Hf5Zr2C3N4 (Cm), S on the N site (site 3 of 4), sublattice concentration 1/12; DFT-HSE06; energy of substitution 1.9 eV